Computed values

DFT (PBEsol) gives the (001) facet of Mn₃CoSi [P2₁3] (thickness t = 6.0 Å) (remark: doubtful) a largest local magnetic moment (spin contribution) of 3.435 μ_B.
HISS predicts that fergusonite SmNbO₄ has a largest local magnetic moment (spin contribution) of 4.892 μ_B.
hybrid DFT (HSE06) predicts that S_Br (site 2 of 2) in Cs₅HBr₄ [Fmmm] (1 out of 12) has a largest local magnetic moment (spin contribution) of 0.751 μ_B.
DFT (PBEsol) predicts that the (110) surface of Fr2Ni3S4 [Fmmm] (7.6 Å film) has a largest local magnetic moment (spin contribution) of 0.459 μ_B.
SOGGA11 gives HfTi2VO8 [Cm] a largest local magnetic moment (spin contribution) of 0.910 μ_B.
vdW-DF-cx predicts that the (010) surface of NiWO4 [P21/c] (9.3 Å film) has a largest local magnetic moment (spin contribution) of 1.554 μ_B.
DFT (r2SCAN) gives HfCrRuAl [F4̄3m] a largest local magnetic moment (spin contribution) of 3.201 μ_B.
DFT (r2SCAN) predicts that ScCr₂AlS₆ [R3] has a largest local magnetic moment (spin contribution) of 2.907 μ_B.
HSEsol predicts that Pr₂Fe₂O₃Se₂ [I4/mmm] has a largest local magnetic moment (spin contribution) of 3.282 μ_B.
hybrid DFT (HSE06) predicts that the (110) surface of GdNbO4 [C2/c] (4.8 Å film) has a largest local magnetic moment (spin contribution) of 6.902 μ_B.
DFT (r2SCAN) predicts that the (112̄0) facet of CrN₂ [P6̄m2] (thickness t = 6.7 Å) (remark: doubtful) has a largest local magnetic moment (spin contribution) of 2.447 μ_B.
rev-vdW-DF2 gives Hfᵢ× in Hf₄ZrS₉Se [P3m1] (supercell of 60 atoms) a largest local magnetic moment (spin contribution) of 0.000 μ_B.
hybrid DFT (HSE06) gives RbUAuSe₃ [Cmcm] a largest local magnetic moment (spin contribution) of 1.954 μ_B.
HSE12 predicts that the (010) facet of M-TbTaO₄ (thickness t = 5.5 Å) has a largest local magnetic moment (spin contribution) of 5.888 μ_B.
DFT (r2SCAN) predicts that V_O× (next to 2 Fe and 2 Zr) in Fe₂ZrO₅ [Cmcm] (supercell of 48 atoms) (remark: doubtful) has a largest local magnetic moment (spin contribution) of 3.974 μ_B.
hybrid DFT (HSE06) gives the (110) facet of K₂NiO₂ [I4/mmm] (thickness t = 8.3 Å) a largest local magnetic moment (spin contribution) of 1.475 μ_B.